Task: estimate the r2SCAN meta-GGA result for TiSi3C4 (R3m).
Answer: formation energy -0.26 eV per atom

Task: estimate the HSE06 hybrid DFT result for ordered Ga$_{0.75}$Al$_{1.25}$O$_3$ (No. 74).
Answer: formation energy -2.70 eV per atom

Task: estimate the r2SCAN meta-GGA result for LiZn2Ta2F15 (P3c1).
Answer: formation energy -3.19 eV per atom

Task: estimate the r2SCAN+rVV10 result for strontium diazenide (No. 139).
Answer: formation energy -0.73 eV per atom

Task: estimate the r2SCAN+rVV10 result for TlW$_3$Te$_3$ (No. 176).
Answer: formation energy -0.14 eV per atom

Q: What does rev-vdW-DF2 give for Rb$_2$Zr$_2$S$_3$ (No. 166)?
A: The formation energy is -1.35 eV per atom.

Q: What does r2SCAN meta-GGA give for W$_8$ReAl$_2$Si$_6$ (No. 107)?
A: The formation energy is -0.21 eV per atom.

Q: What does r2SCAN meta-GGA give for Y$_2$BeO$_4$ (No. 62)?
A: The formation energy is -3.59 eV per atom.